DFT results

Calculations on NbPtS2TeSe (P1, no. 1) with rev-vdW-DF2 yield a volume of 21.7 Å3/atom.

With optPBE-vdW, we obtain for Y2RuZnC (P4/mmm, no. 123) a volume of 19.2 Å3/atom.

Calculations on C22H12Te4 (P-1, no. 2) with r²SCAN+rVV10 yield a volume of 12.7 Å3/atom.

Calculations on Cd2Pb2Sb3P (C2) with PBEsol yield a volume of 33.2 Å3/atom.